{"compound": "Rh₆CoPt₂", "system": "(100)-oriented slab, about 11 Å thick (on the ordered crystal's own axes), with Ru for the outermost Rh", "method": "HSE06", "remark": "doubtful", "WF [eV]": 4.34}
{"compound": "Cu₆Zn", "space_group": "R3̄", "method": "HSE06", "mean density of states in a window of roughly ±0.2 eV centred on EF [states/eV per atom]": 0.210}
{"compound": "Ta₃Mo₂Fe", "space_group": "P4/mmm", "method": "PET-OMat-S (machine-learned potential)", "remark": "without LO-TO splitting", "maximum zone-center phonon frequency (no LO-TO splitting) [cm⁻¹]": 238}
{"compound": "MnAsSeS₃", "space_group": "P1̄", "method": "r²SCAN+rVV10", "atomic volume [A^3/atom]": 20.1}
{"compound": "TlCuS", "space_group": "P4/nmm", "system": "Zn incorporated on the Cu sublattice, 1 in 8", "method": "rVV10", "energy of substitution [eV]": -0.24}
{"compound": "Mg₂AuIn", "space_group": "P4/mmm", "system": "Pb incorporated on the In sublattice, 1 in 8", "method": "PBEsol", "energy of substitution [eV]": 0.18}
{"compound": "La₄CuZn", "space_group": "P4/mmm", "system": "neutral antisite Cu on the Zn sublattice, 24-atom cell", "method": "r²SCAN+SOC", "mean density of states in a window of roughly ±0.4 eV centred on EF [states/eV per atom]": 1.224}
{"compound": "Cd4S2TeSe", "space_group": "I-4", "method": "HSE06", "enthalpy of formation [eV/atom]": -0.69}
{"compound": "Ba2LaTi2O7", "space_group": "I4/mmm", "system": "neutral C interstitial, 24-atom cell, from the pure elements", "method": "HSE06", "remark": "doubtful: it includes the strain energy of another functional's geometry", "energy of formation [eV]": 2.90}
{"compound": "ordered In₀.₂₅Ga₀.₅Al₀.₂₅P", "space_group": "P3m1", "system": "(112̄0) facet, 7.8 Å film", "method": "PBEsol", "ionization energy [eV]": 5.59}
{"compound": "Sc2S2BrI", "space_group": "Pmm2", "system": "sheet, 2 layers", "method": "HSEsol", "remark": "doubtful", "electron affinity χ [eV]": 4.04}
{"compound": "NbMnCoGa", "space_group": "F-43m", "system": "neutral Ga vacancy, 32-atom cell", "method": "PBEsol", "DOS spin polarization near EF [%]": -9.07}